scalar-relativistic r2SCAN gives a two-atom system of uncharged C and Pb in free space (lowest-energy state found, classical scattering from the repulsive branch, C incident on Pb at rest, as a function of laboratory energy) (remark: not checked against measurements) a nuclear stopping cross section (at 106 eV) of 32.7 eV Å², a nuclear stopping cross section (at 317 eV) of 58.0 eV Å², a nuclear stopping cross section (at 1058 eV) of 96.8 eV Å² and a nuclear stopping cross section (at 3174 eV) of 134 eV Å². B3LYP-D4/C-PCM with no outer waters predicts that aqueous [Ru(C6H4O2)2(H2O)2]⁻ (octahedral, doublet, ligand bound by 4 phenolic O; ligand, in any protonation state: catecholate) has a highest harmonic wavenumber of 3802 cm-1. LDA on r2SCAN+rVV10 geometries predicts that a vacuum-separated Hf0.5Zr0.5O2 (100) slab containing 6 cation planes and constructed from the non-centrosymmetric orthorhombic structure (space group Pca2_1) (polar axis c, Hf and Zr in alternate planes, 1×2 cell, bare, doped with 2 Y for Hf and 1 O vacancy per 51 Å² cell, dopants in the second cation layer at the face with the lower vacuum level before doping) (remark: the same calculation in r2SCAN+rVV10 missed its lab check; the doped film is only metastable; the doped film is only metastable with the dopants in the middle) has a segregation energy from the film's middle (negative if favorable) of -0.095 eV per Y. LDA predicts that layered hexagonal (held flat) Al0.75Sc0.25N with Gd on 4.17% of the cation sites (stress-free, one quasi-random Al34Sc12Gd2N48 cell) (remark: not checked against measurements) has a lattice constant a of 3.402 Å and a lattice constant c of 4.268 Å. PBEsol on rescaled r2SCAN geometries predicts that sulfur trapped by the titanium vacancy in cubic titanium mononitride (space group #225) (S coordination: 2 N, incl. E_f(V_Ti) vs. elemental Ti, S source: S2 gas) (remark: not checked against measurements) has a solution energy (without zero-point energy) of 7.54 eV and a solution energy (with zero-point energy from r2SCAN) of 7.59 eV. transition-state theory on r2SCAN+rVV10 gives bis(ethylbenzene)molybdenum adsorbed on a full inhibitor layer of ethanol (bound by EtOH + OH* → C2H5O* + H2O; 5.4 per nm²) on OH-terminated amorphous Al2O3 (7.2 OH nm⁻²) (1.11 nm² slab cell, gas phase at 10 Pa) (remark: not checked against measurements; crowded by its periodic images; one patch of a glass that a learned potential made; the slab has a lower form; with estimated vibrations) a log10 of the equilibrium fractional coverage by the intact molecule, ignoring reactions (250 °C) of -8.5. r2SCAN+rVV10 gives one H2 molecule on free-standing monolayer h-BN with a four-atom hole (one N and its three neighbours) whose 6 rim atoms each carry one H (remark: r2SCAN+rVV10 missed its lab check on the few such cases measured) an energy relative to the free gas (at the transition state for passing through) of 0.37 eV, an adsorption energy (in its physisorption well, negative if bound) of -0.071 eV and a barrier to pass through the sheet from its physisorption well of 0.45 eV. r²SCAN predicts that a magnesium substitutional on tantalum (Mg_Ta) in LiNbO3-type lithium tantalate (remark: the spin is unsure; this charge state isn't settled) has a local moment on the Mg atom (charge +3, in its PAW sphere) of -0.01 μB and a local moment on the Mg atom (charge 0, in its PAW sphere) of 0.00 μB. HSE06 (partly with r2SCAN force constants) + T-matrix and Boltzmann transport gives a carbon substitutional on arsenic (C_As) in zinc blende indium(III) arsenide (space group #216) (q = -1, n_def = 1 × 10²⁰ cm⁻³, no scattering by free carriers) (remark: the same calculation in r2SCAN missed its lab check on dopants that give free carriers; the defect's scattering is probably a little low) a mean phonon-defect scattering rate (0.5 THz) of 0.033 ns⁻¹, a mean phonon-defect scattering rate (1 THz) of 0.97 ns⁻¹, a mean phonon-defect scattering rate (1.5 THz) of 16 ns⁻¹ and a mean phonon-defect scattering rate (2 THz) of 67 ns⁻¹. HSE06 on r2SCAN geometries gives an In atom (with a share of the trapped electrons; neighbours O at 2.16, 2.23, 2.37 and 2.38 Å; nearest metal In at 2.97 Å; 3.39 Å from the defect) at interstitial H (charge -1; as a hydroxyl; nearest metals In at 2.4 Å, Zn at 2.6 Å, In at 2.8 Å, In at 2.8 Å and In at 3.1 Å) in amorphous In-Ga-Zn-O (In:Ga:Zn = 4:1:1) (remark: such values missed their lab check, which had only other elements; a learned potential made the glass; metals trap two of the electrons, and in HSE06 such forms are almost never as stable as charge +1; includes a lasting rearrangement of the glass; the sign means little, as η is near 1) a quadrupole coupling C_Q of ¹¹⁵In of -238 MHz and a field-gradient asymmetry η of 0.96. ωB97M-V//ωB97X-D3(BJ) gives cleavage of free WCl2Br3⁺ into WCl2Br2 and Br with the charge retained on the Br fragment (remark: not checked against measurements; far from the other functionals) a dissociation energy at 0 K of 4.98 eV. ωB97M-V//ωB97X-D3(BJ) gives the reaction SbOBr(g) + e⁻ → SbO⁺(g) + Br(g) + 2e⁻ (remark: not checked against measurements) a thermochemical threshold energy at 0 K of 10.89 eV.